We ran PET-OMAD-S (machine-learned potential) on TiCr3Al2C2 [P3m1] and found that its mean atomic volume is 11.4 Å^3/atom. When BAlNP [R3m] ((0001) biaxial strain, ε_∥ = +2%, ε_⊥ = 0) is calculated with HSE06@PBE, the calculated E_gap is 1.76 eV.